NiAs-type CuSn(10-10), 10.7 Å film by r²SCAN -> work function 4.5 eV
rutile iridium dioxide(110), 12.8 Å film by r²SCAN -> work function 6.0 eV
hexagonal dipalladium silicide(10-10), 22.6 Å film by GGA-PBE -> work function 4.7 eV; vs measured: Pd2Si (P-62m): work function = 5.1 eV
Pt2Nb(001) (Immm), 8.5 Å film by GGA-PBEsol -> work function 5.3 eV
dinickel germanide(11-20) (P6_3/mmc), 7.9 Å film by GGA-PBE -> work function 4.9 eV
copper monoselenide, (110)-oriented film, about 8 Å thick, with Te for the outermost Se by GGA-PBEsol -> work function 5.0 eV
tetragonal LaC2 (I4/mmm), (001) surface, 19.6 Å film by PBE+D3(BJ) -> work function 4.1 eV
ScLaTe, (100)-oriented film, about 9 Å thick (on the ordered crystal's own axes), with Ta for the outermost Sc by r²SCAN -> work function 2.9 eV
VTaH(010) (Cm), 8.1 Å film by GGA-PBEsol -> work function 3.8 eV
gold monosulfide, (10-10)-oriented film, about 10 Å thick by GGA-PBEsol -> work function 5.7 eV
Ga2CO(11-20) (P3m1), 10.0 Å film by GGA-PBE -> work function 4.9 eV
Hf2TiSe6 (C2/m), sheet, 2 layers by LDA (remark: doubtful) -> work function 5.6 eV
Ta2WSi6, (001) film, about 13 Å thick ({0001} on the underlying hexagonal axes), with V for the outermost Ta by revPBE -> work function 4.1 eV
B31 manganese monophosphide(001), 5.8 Å film by r²SCAN (remark: doubtful) -> work function 5.1 eV
TiZrSi4(110) (F222), 8.5 Å film by GGA-PBE -> work function 3.7 eV
NbMo (Cmmm), (010) surface, 6.9 Å film by AM05 -> work function 4.2 eV